DFT results

According to r²SCAN+U+rVV10 shifted to the HSE06 gap, K4Ti4OBr12 (space group C2/m) has a static index of refraction (electronic only) of 1.96, a high-frequency dielectric constant ε∞ of 3.85, a long-wavelength birefringence of 0.304, a birefringence value (Δn) at λ = 589 nm of 0.746, a threshold energy for direct absorption of 1 per micrometer of 1.97 eV and a calculated absorption onset relative to the band gap of 0.02 eV.
According to r2SCAN, La6NiAl2 (space group P-62m) has a compression modulus of 39 GPa.
According to r2SCAN, HfPd5 (space group Cmmm) has a Hf–Pd nearest-neighbor distance of 2.77 Å and a nearest-neighbour spacing d(Pd–Pd) of 2.77 Å.
At the r2SCAN level, Ag14AuTe (space group Amm2) shows a density of states at the Fermi energy of 0.28 per eV per atom.
According to r²SCAN+rVV10, CsLaZn2Br8 (space group R-3) has a ⟨V_Bader⟩(Cs) of 39.7 Å^3, a ⟨V_Bader⟩(La) of 21.9 Å^3, a ⟨V_Bader⟩(Zn) of 13.8 Å^3 and a ⟨V_Bader⟩(Br) of 38.4 Å^3.
According to r2SCAN, La2Ag3Zn4Al (space group P-4m2) has a reflectance at 450 nm of 54 %, a reflectance at 550 nm of 59 %, a reflectance at 633 nm of 59 % and a reflectance at 650 nm of 60 %.
At the r2SCAN level, Sr2Pd4Sn3Ge (space group P-4m2) shows an average Bader charge of Sr of 1.43 e, an average Bader charge of Pd of -0.83 e, an average Bader charge of Sn of 0.20 e and an average Bader charge of Ge of -0.12 e.
According to r2SCAN, RbAuF4 (space group I4/mcm) has a K/μ of 2.94, a longitudinal acoustic velocity of 2.52 km s⁻¹, a transverse sound velocity of 1.22 km s⁻¹, an average speed of sound of 1.37 km s⁻¹, a Debye temperature of 153 K and a minimum lattice thermal conductivity κ_min of 0.39 W/(m K).